Simulation summary

[GGA-PBE] monoclinic In4Ga2P3As3 (space group Cm, monoclinic): volume = 26.2 Å³ per atom
[SevenNet-0 (machine-learned potential)] trigonal CoNi2Si6 (space group P-3m1, trigonal): volume = 13.2 Å³ per atom